Relaxed structures from a DFT study of the reaction PH3(g) → PH2* + H* (dissociative adsorption) at the two atoms of one dimer (bare As and bare As) on clean InAs(001)-β2(2×4)

They can include metastable forms and reference structures, such as a clean host or a free molecule. Learned potentials proposed many of the starting structures, and made any amorphous part.

A slab (As56H27In44P), relaxed in r2SCAN+rVV10 with the first 56 atoms held:
128
Lattice="17.2042 0 0 0 17.2042 0 0 0 25" pbc="T T F"
H 0.987 0 6
H 3.314 0 6
H 7.615 0 6
H 9.589 0 6
H 11.916 0 6
H 16.217 0 6
H 3.314 4.301 6
H 5.288 4.301 6
H 7.615 4.301 6
H 11.916 4.301 6
H 13.89 4.301 6
H 16.217 4.301 6
H 0.987 8.602 6
H 3.314 8.602 6
H 7.615 8.602 6
H 9.589 8.602 6
H 11.916 8.602 6
H 16.217 8.602 6
H 3.314 12.903 6
H 5.288 12.903 6
H 7.615 12.903 6
H 11.916 12.903 6
H 13.89 12.903 6
H 16.217 12.903 6
As 2.15 0 6.994
As 6.452 0 6.994
As 10.753 0 6.994
As 15.054 0 6.994
As 2.15 4.301 6.994
As 6.452 4.301 6.994
As 10.753 4.301 6.994
As 15.054 4.301 6.994
As 2.15 8.602 6.994
As 6.452 8.602 6.994
As 10.753 8.602 6.994
As 15.054 8.602 6.994
As 2.15 12.903 6.994
As 6.452 12.903 6.994
As 10.753 12.903 6.994
As 15.054 12.903 6.994
In 2.15 2.15 8.514
In 6.452 2.15 8.514
In 10.753 2.15 8.514
In 15.054 2.15 8.514
In 2.15 6.452 8.514
In 6.452 6.452 8.514
In 10.753 6.452 8.514
In 15.054 6.452 8.514
In 2.15 10.753 8.514
In 6.452 10.753 8.514
In 10.753 10.753 8.514
In 15.054 10.753 8.514
In 2.15 15.054 8.514
In 6.452 15.054 8.514
In 10.753 15.054 8.514
In 15.054 15.054 8.514
As 12.896 2.11 9.969
As 4.325 2.177 10.025
As 0.048 2.254 9.964
As 8.621 2.254 10.019
As 4.325 6.422 10.028
As 8.62 6.356 10.024
As 12.896 10.714 9.972
As 4.325 10.78 10.027
As 0.048 10.851 9.965
As 8.62 10.857 10.019
As 8.621 14.941 10.025
As 4.326 15.021 10.029
As 12.971 6.442 10.135
As 17.19 6.413 10.13
As 17.193 15.02 10.127
As 12.971 15.05 10.135
In 8.699 8.612 11.369
In 8.697 17.2 11.351
In 16.98 0.126 11.474
In 4.384 8.601 11.464
In 16.985 8.723 11.475
In 4.385 17.202 11.46
In 13.328 0.077 11.559
In 13.162 4.178 11.6
In 4.436 4.298 11.631
In 13.306 8.673 11.561
In 13.137 12.79 11.603
In 4.442 12.899 11.637
In 17.135 4.227 11.7
In 8.674 4.302 11.698
In 17.158 12.834 11.69
In 8.674 12.891 11.713
As 2.097 0.007 12.839
As 10.945 0.006 12.794
As 2.094 8.608 12.843
As 10.937 8.602 12.801
As 6.57 17.201 12.847
As 6.565 8.6 12.854
As 2.253 4.296 13.202
As 10.88 4.289 13.215
As 15.128 12.029 13.226
As 2.259 12.898 13.209
As 10.873 12.89 13.214
As 15.176 0.913 13.263
As 15.119 3.415 13.254
As 6.536 4.296 13.323
As 15.169 9.523 13.25
As 6.536 12.891 13.333
In 2.899 1.987 14.331
In 10.194 1.981 14.321
In 2.897 6.611 14.316
In 10.183 6.606 14.302
In 2.898 10.586 14.339
In 2.902 15.22 14.316
In 10.207 15.213 14.295
In 10.386 10.566 14.443
In 6.556 15.289 14.646
In 6.559 1.903 14.651
In 6.556 6.688 14.653
In 6.563 10.496 14.67
H 13.867 11.19 15.713
P 12.641 10.587 16.068
As 4.469 1.244 16.245
As 4.457 7.346 16.239
As 8.638 9.842 16.25
As 8.657 15.947 16.236
As 4.466 15.965 16.237
As 8.649 1.225 16.252
As 8.651 7.357 16.25
As 4.456 9.83 16.25
H 13.114 9.359 16.572
H 12.407 11.237 17.299

A slab (As56H27In44P), relaxed in r2SCAN+rVV10 with the first 56 atoms held:
128
Lattice="17.2042 0 0 0 17.2042 0 0 0 25" pbc="T T F"
H 0.987 0 6
H 3.314 0 6
H 7.615 0 6
H 9.589 0 6
H 11.916 0 6
H 16.217 0 6
H 3.314 4.301 6
H 5.288 4.301 6
H 7.615 4.301 6
H 11.916 4.301 6
H 13.89 4.301 6
H 16.217 4.301 6
H 0.987 8.602 6
H 3.314 8.602 6
H 7.615 8.602 6
H 9.589 8.602 6
H 11.916 8.602 6
H 16.217 8.602 6
H 3.314 12.903 6
H 5.288 12.903 6
H 7.615 12.903 6
H 11.916 12.903 6
H 13.89 12.903 6
H 16.217 12.903 6
As 2.15 0 6.994
As 6.452 0 6.994
As 10.753 0 6.994
As 15.054 0 6.994
As 2.15 4.301 6.994
As 6.452 4.301 6.994
As 10.753 4.301 6.994
As 15.054 4.301 6.994
As 2.15 8.602 6.994
As 6.452 8.602 6.994
As 10.753 8.602 6.994
As 15.054 8.602 6.994
As 2.15 12.903 6.994
As 6.452 12.903 6.994
As 10.753 12.903 6.994
As 15.054 12.903 6.994
In 2.15 2.15 8.514
In 6.452 2.15 8.514
In 10.753 2.15 8.514
In 15.054 2.15 8.514
In 2.15 6.452 8.514
In 6.452 6.452 8.514
In 10.753 6.452 8.514
In 15.054 6.452 8.514
In 2.15 10.753 8.514
In 6.452 10.753 8.514
In 10.753 10.753 8.514
In 15.054 10.753 8.514
In 2.15 15.054 8.514
In 6.452 15.054 8.514
In 10.753 15.054 8.514
In 15.054 15.054 8.514
As 12.896 2.108 9.971
As 4.324 2.175 10.023
As 8.622 2.25 10.018
As 0.049 2.255 9.964
As 4.325 6.426 10.026
As 8.622 6.351 10.021
As 12.895 10.711 9.971
As 4.326 10.78 10.027
As 0.049 10.855 9.964
As 8.62 10.855 10.021
As 4.327 15.025 10.03
As 8.621 14.95 10.025
As 12.97 6.443 10.139
As 17.192 6.414 10.129
As 12.97 15.046 10.139
As 17.192 15.017 10.128
In 8.69 0 11.365
In 8.69 8.602 11.365
In 4.389 0 11.465
In 16.98 0.125 11.472
In 4.389 8.603 11.465
In 16.98 8.725 11.472
In 13.325 0.074 11.562
In 13.162 4.178 11.601
In 4.437 4.299 11.622
In 13.324 8.676 11.561
In 13.162 12.781 11.6
In 4.436 12.901 11.633
In 17.136 4.229 11.7
In 8.671 4.298 11.695
In 17.135 12.83 11.697
In 8.672 12.9 11.705
As 2.097 0.011 12.838
As 10.942 -0.001 12.804
As 2.097 8.608 12.839
As 10.942 8.6 12.804
As 6.566 0.027 12.863
As 6.566 8.574 12.863
As 2.258 4.298 13.203
As 10.876 4.289 13.216
As 2.251 12.9 13.201
As 10.88 12.891 13.22
As 15.176 0.913 13.26
As 15.12 3.415 13.253
As 6.534 4.297 13.307
As 15.176 9.514 13.26
As 15.12 12.016 13.251
As 6.534 12.899 13.327
In 2.898 1.99 14.334
In 10.192 1.981 14.326
In 2.897 6.615 14.318
In 10.191 6.607 14.31
In 2.892 10.591 14.332
In 10.194 10.582 14.328
In 2.891 15.218 14.314
In 10.193 15.211 14.312
In 6.553 10.497 14.649
In 6.551 15.302 14.643
In 6.551 1.939 14.682
In 6.548 6.656 14.677
As 4.451 7.369 16.243
As 4.46 9.85 16.247
As 4.455 15.949 16.237
As 8.642 15.953 16.248
As 4.456 1.225 16.251
As 8.645 1.231 16.259
As 8.647 7.35 16.251
As 8.641 9.833 16.255
P 6.117 4.298 17.521
H 4.81 4.288 18.065
H 6.595 3.255 18.354
H 6.58 5.346 18.355
